First-principles data

## TiMoN2 [P3m1], neutral V_N (site 2 of 4), supercell size: 32 atoms
GGA-PBE results
mean outward relaxation of the nearest neighbours around the defect: 0.058 Å
maximum change in position of a host atom: 0.071 Å

## LaPdGa3 [I-4m2], (100) surface, 8.5 Å film
GGA-PBE results
work function φ: 3.6 eV

## Co4HfZrSi4 [P4/mmm]
AM05 results
ΔHf: -0.9 eV atom⁻¹

## Ga3AlPAs3 [Cm], (010) slab, d_slab = 4.0 Å
GGA-PBEsol results
ionisation energy: 5.4 eV

## 2H-lanthanum dibromide, isolated sheet, 2-layer-thick film
r2SCAN+D3(BJ) results
electronic DOS in a window of about ±0.2 eV centered on the Fermi energy: 1.454 states/eV per atom

## InB2N3, sheet
PBE+D3(BJ) results
ionisation energy: 5.3 eV

## HfTiGe2Si2 [F222], (110) slab, d_slab = 6.5 Å
GGA-PBE results
electronic DOS in a window of about ±0.2 eV centered on the Fermi energy: 0.470 states/eV per atom

## Al2PAs [Pm], S_P (site 1 of 3), x_S = 16.7%
HSEsol results
calculated width of the largest electronic gap close to EF: 1.741 eV
calculated highest occupied to lowest unoccupied eigenvalue gap: 0.000 eV

## RuIr2Si6 [P-3m1], neutral Ru_Si (next to 4 Ir), supercell size: 36 atoms
r²SCAN results
mean outward relaxation of the nearest neighbours around the defect: 0.035 Å
maximum change in position of a host atom: 0.087 Å

## MgZnO2 [P-4m2], Ag_Mg, 1 out of 8
r²SCAN results
substitutional energy: 6.6 eV

## ZrTiSi2 [Pmn21], (100) slab, d_slab = 3.7 Å
GGA-PBE results
electronic DOS in a window of about ±0.2 eV centered on the Fermi energy: 0.741 states/eV per atom

## CdCr2Se4 [I41/amd], Pb substituting for Cr, 1 in 8
r²SCAN results
net μ_spin per cell: 20 μB
maximum site-projected spin moment: 3.190 μB

## NbAs (niobium arsenide) [I41md], (110) slab, d_slab = 3.6 Å
PET-OMat-S (machine-learned potential) results
E_surf: 1.6 J m⁻²

## B3N2P [P3m1], neutral V_P, pure-element reservoirs, 24-atom supercell
r2SCAN+rVV10 results
remark: doubtful: it includes the strain energy of another functional's geometry
ΔEf: 2.6 eV

## TiWGa6 [C2/m], (010) surface, 7.6 Å film
GGA-PBE results
work function φ: 4.3 eV

## cubic antiperovskite Ba3NSb
GGA-PBE results
cell parameter a: 5.524 Å
calculated density: 5.396 g/cm^3
mean nearest-neighbour distance: 2.991 Å
mean nearest-neighbour (NN) distance of barium for a coordination number of 2: 2.762 Å

## Zn2Al5 [C2/m], Hg_Zn, 1 out of 10
LDA results
remark: doubtful: it includes the strain energy of another functional's geometry
substitutional energy: 0.2 eV

## In2PSb [P3m1]
PET-OMat-S (machine-learned potential) results
ΔHf: -0.1 eV atom⁻¹

## CaSb2 (calcium diantimonide) [Cmcm]
GGA-PBE results
electronic DOS in a window of about ±0.2 eV centered on the Fermi energy: 0.282 states/eV per atom

## GaS [P63mc], sheet, 3 layers
RPBE+D3 results
directional harmonic mean hole mass ⟨1/mh*⟩⁻¹: 4.997 mₑ

## beta-bismuth monoiodide, Se_Bi (5-fold site), 1 out of 12
PBE+D3(BJ) results
cell parameter a: 14.31 Å
b lattice parameter: 4.434 Å
c-axis length: 10.42 Å
average bond length at the dopant site (5 nearest neighbors): 3.219 Å
change in average atomic volume: -1.792 %

## Cd2ZnTe3 [P3m1], (11-20) slab, d_slab = 4.6 Å
HSE06@PBE results
electron affinity χ: 3.2 eV

## TaWC [P3m1]
PET-MAD-S 1.6 (machine-learned potential) results
ΔHf: -0.4 eV atom⁻¹

## Sc3SbAs2Se3Te6, isolated sheet
PET-MAD-S 1.6 (machine-learned potential) results
ΔHf: -0.8 eV atom⁻¹

## MgGeBr6 [R3]
PBE+D3(BJ) results
cell parameter a: 6.512 Å
c-axis length: 18.51 Å
calculated density: 4.224 g/cm^3
mean nearest-neighbour distance: 2.533 Å
mean interlayer spacing ⟨d⟩: 6.169 Å

## SnGeO4 [Pmn21], neutral V_O (next to 3 Sn), supercell size: 24 atoms
GGA-PBE results
calculated width of the largest electronic gap close to EF: 0.557 eV
calculated highest occupied to lowest unoccupied eigenvalue gap: 0.557 eV

## Ag2NiSn [P4/nmm], (100) slab, d_slab = 4.2 Å
r²SCAN results
E_surf: 1.0 J m⁻²

## Si3C [R3m], (11-20) slab, d_slab = 6.8 Å
GGA-PBEsol results
electronic DOS in a window of about ±0.2 eV centered on the Fermi energy: 0.276 states/eV per atom

## TiNbSiGe [Cm], (010) surface, 9.1 Å film
GGA-PBE results
work function φ: 4.2 eV

## Bi2Te3 (bismuth(III) telluride) [R-3m], isolated sheet, thickness 1 layer
PET-OMat-S+D3(BJ) (machine-learned potential) results
energy of cleavage: 0.4 J m⁻²

## CuSn4 [Ccce], (110) surface, 5.6 Å film
PBE+D3 results
remark: doubtful: it includes the strain energy of another functional's geometry
E_surf: 0.6 J m⁻²

## AgPt3Au2 [C2]
r²SCAN results
electronic DOS in a window of about ±0.4 eV centered on the Fermi energy: 0.700 states/eV per atom
ΔE_mix vs. C2/c Ag2Au and C2/c Pt2Au: -23.01 meV atom⁻¹